Calculated properties

## zinc-blende GeSi (No. 216)
HSE06 results
calculated least direct gap: 2.50 eV
density: 3.91 g/cm³
energy above competing phases: 18 meV/atom

## BaKS₃Y (No. 12)
HSE06 results
calculated band gap: 3.2 eV

## BaBe₂O₇Si₂ (No. 31)
HSE06 results
calculated least direct gap: 7.98 eV
calculated band gap with spin-orbit coupling: 7.63 eV

## NTa₂Zr (No. 129)
r²SCAN results
formation energy: -0.9 eV per atom

## H₇Mg₆Pt₅(111) surface (No. 12)
r²SCAN results
surface energy: 0.9 J/m²

## MgNiO₉P₂Ti (No. 62)
r2SCAN+U results
remark: the magnetic order is undecided
net magnetic moment: 0.1 μB per atom

## Ge₂Ir (No. 225)
r2SCAN+rVV10 results
volume: 17 Å³ per atom

## Pd₄PrTe₂ (No. 136)
r²SCAN results
density: 9.72 g/cm³
energy above competing phases: -26 meV/atom
states at Fermi level: 0.54 per eV per atom

## IrTe₃ (No. 14), gap: HSE06
Meep, on r2SCAN+rVV10 with the gap of HSE06 results
mask's difference in best focus between two pitches: 7.2 nm
contrast of the mask's dense lines: 95.2 %

## chalcopyrite GeMnP₂
r²SCAN results
net magnetic moment: 0.0 μB per atom

## AgCd₂O₁₂Sr₂V₃ (No. 142), temperature: 300, mass of: Ag, mass: 23.0
Boltzmann equation in r2SCAN, with Ag's mass set to 23 results
mean lattice thermal conductivity at 300 K by the Boltzmann equation in r2SCAN, with one element's mass changed: 1.31 W/(m K)
lattice thermal conductivity in its best direction at 300 K by the Boltzmann equation in r2SCAN, with one element's mass changed: 1.39 W/(m K)
lattice thermal conductivity in its worst direction at 300 K by the Boltzmann equation in r2SCAN, with one element's mass changed: 1.27 W/(m K)
ratio of the best direction's lattice thermal conductivity to the worst's at 300 K by the Boltzmann equation in r2SCAN, with one element's mass changed: 1.09
mean lattice thermal conductivity with one isotope of each element at 300 K by the Boltzmann equation in r2SCAN, with one element's mass changed: 1.31 W/(m K)
mean width of the phonons, as a share of their frequency, at 300 K by the Boltzmann equation in r2SCAN, with one element's mass changed: 6.80 %

## As₂LaPSi(101̄) surface (No. 4)
r²SCAN results
surface energy: 0.7 J/m²

## Be₂Ni (No. 227)
PBEsol results
bulk modulus: 172 GPa

## O₇Sn₄ (No. 14)
HSE06 results
calculated band gap: 1.4 eV

## O₃Rh₂(III)
r²SCAN results
lattice thermal conductivity along a at 300 K by the Boltzmann equation in r2SCAN: 49.86 W/(m K)
lattice thermal conductivity along b at 300 K by the Boltzmann equation in r2SCAN: 41.91 W/(m K)
lattice thermal conductivity along c at 300 K by the Boltzmann equation in r2SCAN: 31.75 W/(m K)
free path beyond which half of the heat is carried at 300 K by the Boltzmann equation in r2SCAN: 151.8 nm
mean lattice thermal conductivity with one isotope of each element at 300 K by the Boltzmann equation in r2SCAN: 41.69 W/(m K)
share of the heat-carrying phonons' scattering that is by four-phonon collisions at 300 K by the Boltzmann equation in r2SCAN: 1.6 %

## DySb₃Se₆ (No. 11), gap: HSE06, wavelength: 400, period: 110, width: 33, height: 164
Meep, on r2SCAN with the gap of HSE06 results
wire-grid extinction ratio at 400 nm: 61.1 dB
wire-grid transmittance at 400 nm: 58 %